DFT results

| Formula | Space group | Case | Method | Remark | Result |
|---|---|---|---|---|---|
| RhCl3 + B → RhCl2 + BCl reaction with all species adsorbed on Rh(111) | - | - | r²SCAN+rVV10//rev-vdW-DF2 | the same calculation in rev-vdW-DF2 missed its lab check; the slab's lower magnetic state isn't used | activation energy relative to the separately adsorbed reactants 0.48 eV |
| the gas-phase dissociative electron attachment e⁻ + HfCp2(NH2)2 → HfCp(NH2)2 + Cp⁻ | - | - | B2GP-PLYP-D3(BJ)//ωB97X-D3(BJ) | not checked against measurements | 0 K thermochemical limit for the reaction 2.31 eV |
| gas-phase reaction GaMe2(CH2Ph) → GaMe2 + CH2Ph | - | - | r²SCAN-D4//PBE0-D3(BJ) | not checked against measurements | bond strength as the dissociation enthalpy at T = 298 K 240.5 kJ/mol |
| gas-phase dissociative electron attachment e⁻ + SeH(OEt) → Se(OEt)⁻ + H | - | - | CCSD(T)//ωB97X-D3(BJ) | not checked against measurements | 0 K thermochemical limit for the reaction 1.11 eV |
| TiCl4 adsorbed on Si0.5Ge0.5(100) with OH on the Si and H on the Ge of each dimer, on alternate sides of the row | - | coverage 0.82 per nm², intact | r²SCAN+rVV10 | one random arrangement of the alloy | adsorption-induced deformation energy of the surface 0.14 eV; energy cost of distorting the adsorbate from its free geometry to its adsorbed geometry 0.46 eV; interaction energy of the deformed adsorbate and surface -1.49 eV; ΔEc,nl on adsorption (nonlocal dispersion term) -0.38 eV; zero-point energy change upon adsorption (ΔZPE) 0.02 eV; largest harmonic wavenumber of the adsorbed species 462 cm-1 |
| third transition state in the aqueous cleavage of the Si-Si bond of Si(SiH3)2(OH)-SiH3 (a cluster model of silicon) by two HF | - | 3 further explicit waters, etchant at 1 mol/L, its parts already together, associative path; at this point: 2 H transfers | ωB97M-V/SMD//B3LYP-D4 | - | IAO atomic charge at the Si centre 1.10 e; IAO atomic charge on the departing Si atom -0.10 e |
| GaMe3 adsorbed on hydroxylated rutile SnO2(110), with 4.7 terminal OH and 4.7 bridging OH per nm² | - | coverage 0.78 per nm², intact | r²SCAN+rVV10 | - | adsorption-induced deformation energy of the surface 0.18 eV; energy cost of distorting the adsorbate from its free geometry to its adsorbed geometry 0.18 eV; interaction energy of the deformed adsorbate and surface -1.23 eV; ΔEc,nl on adsorption (nonlocal dispersion term) -0.34 eV |
| Ge | Fd-3m | 1/2[1-10](111) slip, in the shuffle set, with 10×10²⁰ free electrons per cm³ | LDA on r²SCAN geometries | not checked against measurements | unstable stacking fault energy γ_usf with relaxation only normal to the slip plane 990 mJ/m² |
| GaN | - | Co substitutional on Ga (Co(Ga)), net spin 4 μB at charge 0 and 3 μB at charge -1 | HISS + one-dimensional multiphonon theory with HSE06 coupling | from an extrapolated curve; other routes probably dominate; such values missed their lab check badly, and real capture can be far faster | direct nonradiative multiphonon hole capture cross section at T = 300 K, initial charge state -1 1.1e-18 cm² |
| wurtzite-type GaN with magnesium substituted on 8.33% and hafnium on 8.33% of the cation sites | - | (0001) film at -2% biaxial strain, one quasi-random Ga40Mg4Hf4N48 cell | DFT (PBEsol) | the same calculation in r2SCAN+rVV10 missed its lab check | ε∞ (E ⊥ c) 5.88; ε∞ parallel to c 6.21 |
| Br-transfer step from adsorbed BBr2 to the Mo(110) surface, BBr2* → BBr* + Br* | - | - | harmonic transition-state theory on rev-vdW-DF2 | this method missed its lab check on barriers; no saddle, as the path falls straight to the products; a reactant or product has no intact minimum | base-10 logarithm of the per-site reverse rate constant in s⁻¹ at 300 °C and unit coverages 3.4 |
| the gas-phase reaction TaCl4(NHEt) → TaCl4(NH2) + C2H4 | - | - | ωB97M-V//PBE0-D3(BJ) | not checked against measurements | ΔrH(298 K) 72.7 kJ/mol; reaction free energy at 298 K and 1 bar 28 kJ/mol; reaction free energy at 500 K and 1 bar -5 kJ/mol; reaction free energy at 700 K and 1 bar -38 kJ/mol |
| transition state of the first step of aqueous silicon–nitrogen bond cleavage by HF in the silicon nitride model compound SiF3–NHSi(OH)3 | - | 3 further explicit waters, etchant at 1 mol/L, associative path; at this point: Si-F forms and H transfer | ωB97M-V/SMD//B3LYP-D4 | - | Si–N(leaving group) Wiberg bond index 0.82; IAO atomic charge at the Si centre 2.04 e; IAO atomic charge on the departing N atom -1.23 e; Wiberg bond index of the forming Si–F bond 0.16 |
| amorphous InGaZnO4 with a low mass density of 5.24 g cm⁻³ | - | O atom (neighbours Ga at 1.85 Å (which has 4 O), Ga at 1.91 Å (5 O), Ga at 1.92 Å (4 O)), defect-free, quenched sample 2 | HSE06 ΔSCF on r²SCAN geometries | not checked against measurements; a learned potential made the glass | O 1s core-level shift (CLS) from the mean O binding energy in the pristine film 0.71 eV |
| ZB ZnO containing 25% cadmium (cation basis) | - | stress-free, one quasi-random Zn36Cd12O48 cell | DFT (PBEsol) | not checked against measurements | unit-cell dimension a 4.667 angstrom |
| MoSi2 | I4/mmm | vacancy-assisted Na migration, on Si's site, paired with a vacancy of Si | DFT (r2SCAN) | - | q_Bader(Na) at the transition state 0.73 e; m_Na at the TS 0.03 μ_B; relaxation volume at the saddle point 5.9 Å^3; closest Na-Si contact in the saddle-point configuration 2.62 angstrom; closest Na-Mo contact in the saddle-point configuration 2.65 angstrom |
| the reaction CCHCHC(C)C* → CCHCHCC* + C* on Ru(0001) | - | - | harmonic transition-state theory on optB88-vdW//rev-vdW-DF2 | the same calculation in rev-vdW-DF2 missed its lab check on barriers | 200 °C forward rate constant, log10(k/s⁻¹) 4.3; 300 °C forward rate constant, log10(k/s⁻¹) 5.9; 400 °C forward rate constant, log10(k/s⁻¹) 7.1; base-10 logarithm of the per-site reverse rate constant in s⁻¹ at 300 °C and unit coverages 3.0 |
| gaseous HfF2(NH3) | - | name: amminedifluorohafnium | ωB97X-D3(BJ) | - | zero point energy (ZPE) 1.118 eV; lowest harmonic vibrational wavenumber 77 cm-1; highest harmonic frequency ω_max 3602 cm-1 |
| [VO(O2)(OH)(H2O)3](aq) + H2O2 ⇌ [VO(HO2)(O2)(H2O)](aq) + 3 H2O | - | ligand, in any protonation state: peroxide | ωB97M-V/C-PCM//B3LYP-D4 with no outer waters | not checked against measurements, and ωB97M-V/SMD's mean absolute error on binding constants is 8.1 log units | common logarithm of the reaction equilibrium constant at 25 °C 6.8 |
| superlattice of alternating (001) layers of rock-salt MgO and BeO | - | 3 and 1 cation planes in turn, stress-free, space group Pmc21, pseudocubic axes a ≤ b | DFT-LDA | not checked against measurements; functionals give different space groups | average polar displacement of Mg along a 0.000 angstrom; average Mg polar off-centering along b 0.081 angstrom; mean Mg polar displacement along the c axis 0.000 angstrom; polarization estimated from nominal ionic charges 27.6 μC/cm2 |
| gas-phase reaction [Pb(OMe)2]2 → 2 Pb(OMe)2 | - | - | a collision-limit estimate on ωB97M-V//PBE0-D3(BJ) | not checked against measurements | upper bound on log10(k∞/s⁻¹) at 200 °C -0.1; upper bound on log10(k∞/s⁻¹) at 300 °C 3.3; upper bound on log10(k∞/s⁻¹) at 400 °C 5.7 |
| atomic H on the Co/Si-terminated CoSi2(110) surface | - | 1.2 H atoms/nm², most stable site | rev-vdW-DF2 | this method missed its lab check on pure metals | energy change per hydrogen atom adsorbed from H2 gas (negative if energy is released) -0.25 eV |
| Cu2O(100) with 5.6 bridging OH per nm² (a model of copper's native oxide) | - | reaction O-H* + RuCpEt(CO)2 → O-RuEt(CO)2* + CpH (RuCpEt(CO)2 = dicarbonyl(cyclopentadienyl)(ethyl)ruthenium), 1.43 nm² cell, gas at 10 Pa | transition-state theory on rev-vdW-DF2//r²SCAN+rVV10 | this method missed its lab check on sticking probabilities; a higher saddle may lie on the way | common logarithm of the net per-site reaction rate in s⁻¹ at 150 °C, competition from other reactions ignored -10.7; common logarithm of the net per-site reaction rate in s⁻¹ at 250 °C, competition from other reactions ignored -9.0; common logarithm of the net per-site reaction rate in s⁻¹ at 350 °C, competition from other reactions ignored -7.8; common logarithm of the net per-site reaction rate in s⁻¹ at 450 °C, competition from other reactions ignored -6.9 |
| bare copper(111) | - | reaction HfCl4 → HfCl3* + Cl* at a full inhibitor layer of acetylacetone (enol) (bound by Hacac → C5H7O2* + ½ H2; 2.7 per nm²), less one molecule per cell,, 1.48 nm² cell, gas at 10 Pa | transition-state theory on rev-vdW-DF2//r²SCAN+rVV10 | not checked against measurements; its electronic state is in doubt; the product can fall back, so it assumes a further step that takes 1 s; with estimated vibrations | common logarithm of the net per-site reaction rate in s⁻¹ at 150 °C, competition from other reactions ignored -11.2; common logarithm of the net per-site reaction rate in s⁻¹ at 250 °C, competition from other reactions ignored -8.9; common logarithm of the net per-site reaction rate in s⁻¹ at 350 °C, competition from other reactions ignored -7.4 |